Computed values

Formula & System & Method & Remark & Result \\
\hline
elementary step CH$_3$CH(CH$_2$)OH* + * → CH$_3$CH(CH)OH* + H* on Rh(111) & - & harmonic transition-state theory on rev-vdW-DF2 & this method missed its lab check on barriers & base-10 logarithm of the forward reaction rate constant in s⁻¹ at 200 °C 10.2; base-10 logarithm of the forward reaction rate constant in s⁻¹ at 300 °C 10.6; base-10 logarithm of the forward reaction rate constant in s⁻¹ at 400 °C 11.0; log10 of the backward rate constant in site⁻¹ s⁻¹ at 300 °C and unit coverages 7.9 \\
elementary step MoO$_2$Cl$_2$* + * → MoOCl$_2$* + O* on Mo(111) & - & harmonic transition-state theory on RPBE//rev-vdW-DF2 & it probably has a faster way to split & base-10 logarithm of the forward reaction rate constant in s⁻¹ at 200 °C 9.3; base-10 logarithm of the forward reaction rate constant in s⁻¹ at 300 °C 10.0; base-10 logarithm of the forward reaction rate constant in s⁻¹ at 400 °C 10.5; log10 of the backward rate constant in site⁻¹ s⁻¹ at 300 °C and unit coverages 7.5; common logarithm of the reaction probability per molecule striking the surface from the gas at 300 °C 0.0 \\
the reaction SiI2N(C(CH3)(NCH3))(CH3)* → SiIN(C(CH3)(NCH3))(CH3)* + I* on Co/Si-terminated CoSi(100) & - & harmonic transition-state theory on r2SCAN+rVV10//rev-vdW-DF2 & the same calculation in rev-vdW-DF2 missed its lab check on barriers; the saddle has no imaginary mode on a rigid slab; the slab's lower magnetic state isn't used & base-10 logarithm of the forward reaction rate constant in s⁻¹ at 200 °C 10.9; base-10 logarithm of the forward reaction rate constant in s⁻¹ at 300 °C 11.3; base-10 logarithm of the forward reaction rate constant in s⁻¹ at 400 °C 11.6 \\
reaction Al(Me-amd)(CH3)* → Al(CH3)* + Me-amd* on Ru(10-15) & Me-amd: N,N'-dimethylacetamidinate & harmonic transition-state theory on r2SCAN+rVV10//rev-vdW-DF2 & the same calculation in rev-vdW-DF2 missed its lab check on barriers; no saddle, as the path falls straight to the products & base-10 logarithm of the forward reaction rate constant in s⁻¹ at 200 °C 11.8; base-10 logarithm of the forward reaction rate constant in s⁻¹ at 300 °C 12.0; base-10 logarithm of the forward reaction rate constant in s⁻¹ at 400 °C 12.1; log10 of the backward rate constant in site⁻¹ s⁻¹ at 300 °C and unit coverages 7.1 \\
elementary step CH$_3$C(O)O* + * → CH$_2$C(O)O* + H* on Co(0001) & - & harmonic transition-state theory on rev-vdW-DF2 & this method missed its lab check on barriers & base-10 logarithm of the forward reaction rate constant in s⁻¹ at 200 °C 0.6; base-10 logarithm of the forward reaction rate constant in s⁻¹ at 300 °C 2.5; base-10 logarithm of the forward reaction rate constant in s⁻¹ at 400 °C 3.9; log10 of the backward rate constant in site⁻¹ s⁻¹ at 300 °C and unit coverages 6.7 \\
decomposition of adsorbed Al(CH$_3$)ClI to adsorbed AlClI and adsorbed CH$_3$ on Al-terminated θ-CuAl$_2$(001) & - & harmonic transition-state theory on rev-vdW-DF2 & this method missed its lab check on barriers & base-10 logarithm of the forward reaction rate constant in s⁻¹ at 200 °C 4.5; base-10 logarithm of the forward reaction rate constant in s⁻¹ at 300 °C 5.9; base-10 logarithm of the forward reaction rate constant in s⁻¹ at 400 °C 6.8; log10 of the backward rate constant in site⁻¹ s⁻¹ at 300 °C and unit coverages 7.3; common logarithm of the reaction probability per molecule striking the surface from the gas at 300 °C 0.0 \\
decomposition CH$_2$OH* → CHOH* + H* over Al-terminated γ-TiAl(110) & - & harmonic transition-state theory on optB88-vdW//rev-vdW-DF2 & the same calculation in rev-vdW-DF2 missed its lab check on barriers & base-10 logarithm of the forward reaction rate constant in s⁻¹ at 200 °C 4.2; base-10 logarithm of the forward reaction rate constant in s⁻¹ at 300 °C 5.7; base-10 logarithm of the forward reaction rate constant in s⁻¹ at 400 °C 6.8; log10 of the backward rate constant in site⁻¹ s⁻¹ at 300 °C and unit coverages 4.4 \\
elementary step CH$_3$NHCH$_2$* + * → CH$_3$NHCH* + H* on Ir(111) & - & harmonic transition-state theory on RPBE//rev-vdW-DF2 & - & base-10 logarithm of the forward reaction rate constant in s⁻¹ at 200 °C 8.3; base-10 logarithm of the forward reaction rate constant in s⁻¹ at 300 °C 9.1; base-10 logarithm of the forward reaction rate constant in s⁻¹ at 400 °C 9.7; log10 of the backward rate constant in site⁻¹ s⁻¹ at 300 °C and unit coverages 7.2 \\
decomposition of the NO adsorbate to N and O adatoms on aluminum-terminated Al$_3$Ta(110) & - & harmonic transition-state theory on r2SCAN+rVV10//rev-vdW-DF2 & the same calculation in rev-vdW-DF2 missed its lab check on barriers & base-10 logarithm of the forward reaction rate constant in s⁻¹ at 200 °C 9.7; base-10 logarithm of the forward reaction rate constant in s⁻¹ at 300 °C 10.3; base-10 logarithm of the forward reaction rate constant in s⁻¹ at 400 °C 10.7; log10 of the backward rate constant in site⁻¹ s⁻¹ at 300 °C and unit coverages -19.3 \\
bond-breaking step that turns adsorbed AlH$_3$ into adsorbed AlH$_2$ plus hydrogen adatom on Al/Sc-terminated Al$_3$Sc(111) & - & harmonic transition-state theory on RPBE//rev-vdW-DF2 & - & base-10 logarithm of the forward reaction rate constant in s⁻¹ at 200 °C 13.0; base-10 logarithm of the forward reaction rate constant in s⁻¹ at 300 °C 13.0; base-10 logarithm of the forward reaction rate constant in s⁻¹ at 400 °C 13.0; log10 of the backward rate constant in site⁻¹ s⁻¹ at 300 °C and unit coverages 9.9; common logarithm of the reaction probability per molecule striking the surface from the gas at 300 °C 0.0 \\
the reaction Mo(PF3)* → Mo* + PF3* on Si-terminated Mo3Si(110) & - & harmonic transition-state theory on optB88-vdW//rev-vdW-DF2 & the same calculation in rev-vdW-DF2 missed its lab check on barriers; no saddle was found on the path & base-10 logarithm of the forward reaction rate constant in s⁻¹ at 200 °C 2.8; base-10 logarithm of the forward reaction rate constant in s⁻¹ at 300 °C 5.0; base-10 logarithm of the forward reaction rate constant in s⁻¹ at 400 °C 6.5; log10 of the backward rate constant in site⁻¹ s⁻¹ at 300 °C and unit coverages 5.0 \\
H loss from SiH$_2$Cl$_2$* to give SiHCl$_2$* and H* on the Si-terminated (111) facet of CoSi$_2$ already carrying 16.1 Si adatoms per nm² & 1.12 nm² cell & harmonic transition-state theory on r2SCAN+rVV10//rev-vdW-DF2 & the same calculation in rev-vdW-DF2 missed its lab check on clean surfaces' barriers & base-10 logarithm of the forward reaction rate constant in s⁻¹ at 200 °C 7.1; base-10 logarithm of the forward reaction rate constant in s⁻¹ at 300 °C 8.0; base-10 logarithm of the forward reaction rate constant in s⁻¹ at 400 °C 8.6; log10 of the backward rate constant in site⁻¹ s⁻¹ at 300 °C and unit coverages -0.3; common logarithm of the reaction probability per molecule striking the surface from the gas at 300 °C -5.0 \\